At the SevenNet-0 (machine-learned potential) level, rhombohedral MgCdZnS3 [R3m, no. 160] shows an atomic volume of 23 Å³/atom.